First-principles data

1. amorphous In-Ga-Zn oxide (In:Ga:Zn = 1:4:1), O atom (bonded to 1 In and 2 Ga; to 1 In and 3 Ga without the defect; 2.12 Å from the defect) at an O vacancy holding one H (charge +1; as H on metal; the missing O was bonded to 1 In, 1 Ga and 2 Zn; nearest metals Zn at 1.9 Å, Zn at 1.9 Å, In at 2.2 Å, Ga at 2.5 Å and Ga at 3.6 Å): LAK on r²SCAN geometries (remark: such values missed their lab check; a learned potential made the glass) ¹⁷O quadrupolar coupling constant C_Q 5.08 MHz